Calculated properties

We ran rVV10 on monoclinic HfZrSe2Te2 (space group C2/m, #12) ((100) biaxial strain, ε = -0.8%) and found that its electronic density of states near the Fermi level (within about 0.2 eV) is 0.180 states/eV per atom, its E_strained − E_unstrained is 1.101 meV atom⁻¹ and its mean biaxial stress (tension positive) is -0.750 GPa. We ran PBEsol on rhombohedral Pd2CuSn4 (space group R-3m, #166) (P = 4 GPa) and found that its electronic density of states near the Fermi level (within about 0.2 eV) is 0.347 states/eV per atom. When Ba2RuCuN (space group P4/mmm) is calculated with r²SCAN, the electronic density of states near the Fermi level (within about 0.2 eV) is 0.366 states/eV per atom. When hexagonal Sc4InAl (space group P-6m2, #187) ([0001]–[1-100] shear strain: +1.5%) is calculated with LDA, the electronic density of states near the Fermi level (within about 0.2 eV) is 1.417 states/eV per atom. We ran LDA on tetragonal LuNi2Si2 (space group I4/mmm, #139) (under uniaxial strain of +2% in the [100] direction, other dimensions fixed) and found that its electronic density of states near the Fermi level (within about 0.2 eV) is 0.594 states/eV per atom. When cubic TiMoNbIr (space group F-43m, #216) (cell parameters taken from TiTaNbIr) is calculated with PBEsol+SOC, the electronic density of states near the Fermi level (within about 0.2 eV) is 0.663 states/eV per atom and the ⟨vF⟩ is 2.582 10⁵ m/s. When WPt2 (space group I4/mmm) is calculated with TPSS, the electronic density of states near the Fermi level (within about 0.2 eV) is 0.580 states/eV per atom and the ⟨vF⟩ is 2.296 10⁵ m/s. When orthorhombic KAg2 (space group Imma, #74) is calculated with HISS, the electronic density of states near the Fermi level (within about 0.2 eV) is 0.312 states/eV per atom. When tetragonal Ni6SiGa (space group P4/mmm, #123) is calculated with TM, the electronic density of states near the Fermi level (within about 0.2 eV) is 0.661 states/eV per atom, the spin polarization near the Fermi level is -57.42 % and the largest on-site spin moment is 0.222 Bohr magnetons. We ran MS2 on hexagonal CaYS2 (space group P6_3/mmc, #194) and found that its electronic density of states near the Fermi level (within about 0.2 eV) is 0.344 states/eV per atom. We ran PBEsol on cubic titanium trialuminide and found that its electronic density of states near the Fermi level (within about 0.2 eV) is 0.599 states/eV per atom, its ⟨vF⟩ is 5.058 10⁵ m/s, its direction-averaged ωp is 5.988 eV and its direction-averaged ρλ is 9.101 10⁻¹⁶ Ω m². When tetragonal RhPdZnAl (space group P4mm, #99) (under uniaxial strain of -1.5% in the [110] direction) is calculated with r²SCAN, the electronic density of states near the Fermi level (within about 0.2 eV) is 0.328 states/eV per atom, the ⟨vF⟩ is 5.898 10⁵ m/s, the E_strained − E_unstrained is 2.132 meV atom⁻¹ and the tension-positive uniaxial stress is -2.631 GPa. When cubic Nb2CrRu (space group Fm-3m, #225) is calculated with PBEsol+SOC, the electronic density of states near the Fermi level (within about 0.2 eV) is 0.494 states/eV per atom. When A15 Ta3Pt is calculated with r2SCAN+rVV10, the electronic density of states near the Fermi level (within about 0.2 eV) is 1.174 states/eV per atom. When rhombohedral BaGeF (space group R-3m, #166) is calculated with rev-vdW-DF2, the electronic density of states near the Fermi level (within about 0.2 eV) is 0.108 states/eV per atom. We ran HSE06 on rhombohedral GeSi7C2 (space group R3m, #160) (P = 2 GPa) and found that its electronic density of states near the Fermi level (within about 0.2 eV) is 0.041 states/eV per atom. We ran PBEsol on orthorhombic NiGe (space group Pnma) (-2% uniaxial strain along [001]) and found that its electronic density of states near the Fermi level (within about 0.2 eV) is 0.278 states/eV per atom, its E_strained − E_unstrained is 1.887 meV atom⁻¹ and its tension-positive uniaxial stress is -2.375 GPa. We ran HSE06 on L10 NiFe (space group P4/mmm, #123) ([001]–[100] shear strain: +2.4%) (remark: doubtful: it relaxed to a cell whose proportions differ from the given one's by over 8%) and found that its electronic density of states near the Fermi level (within about 0.2 eV) is 0.272 states/eV per atom, its spin polarization near the Fermi level is -21.50 %, its largest on-site spin moment is 3.425 Bohr magnetons, its E_strained − E_unstrained is 1.706 meV atom⁻¹ and its shear stress is 1.965 GPa. Measurements on unstrained Fe0.5Ni0.5 (alloy, Fm-3m) find an ordered moment of 2.54 μB (single crystal, for Fe, 300 K, disordered, neutron scattering). We ran r²SCAN on tetragonal FeCu2Ga4 (space group I4/mmm, #139) ((100) biaxial strain, ε = -1%) and found that its electronic density of states near the Fermi level (within about 0.2 eV) is 0.452 states/eV per atom, its E_strained − E_unstrained is 2.349 meV atom⁻¹ and its mean biaxial stress (tension positive) is -2.705 GPa. We ran mTASK on Sb3Al2PAs4 (space group R3m) and found that its electronic density of states near the Fermi level (within about 0.2 eV) is 0.295 states/eV per atom. When fluorite-type cobalt disilicide (space group Fm-3m, #225) (under uniaxial strain of -2% in the [111] direction) is calculated with r2SCAN-L, the electronic density of states near the Fermi level (within about 0.2 eV) is 0.343 states/eV per atom, the ⟨vF⟩ is 7.360 10⁵ m/s, the E_strained − E_unstrained is 4.390 meV atom⁻¹ and the tension-positive uniaxial stress is -5.226 GPa. When BaVNiAs2 (space group I-4m2) (on the lattice of BaVNiP2) is calculated with PBEsol+SOC, the electronic density of states near the Fermi level (within about 0.2 eV) is 0.523 states/eV per atom, the largest on-site spin moment is 1.057 Bohr magnetons and the max. abs. orbital moment on a single atom is 0.008 Bohr magnetons. We ran PBEsol on Zr3CN2 (space group Immm) and found that its electronic density of states near the Fermi level (within about 0.2 eV) is 0.286 states/eV per atom, its Hill-averaged shear modulus GH is 171.2 GPa, its Young's modulus E in the Hill approximation is 420.7 GPa, its direction-averaged ωp is 6.860 eV, its direction-averaged ρλ is 9.333 10⁻¹⁶ Ω m² and its Poisson's ratio (Hill) is 0.228. When ZrV2 (space group I4/mmm) is calculated with PBEsol, the electronic density of states near the Fermi level (within about 0.2 eV) is 1.318 states/eV per atom, the ⟨vF⟩ is 2.671 10⁵ m/s, the direction-averaged ωp is 4.586 eV, the in-plane Drude plasma frequency is 4.873 eV, the ωp ∥ c is 3.952 eV and the direction-averaged ρλ is 7.426 10⁻¹⁶ Ω m².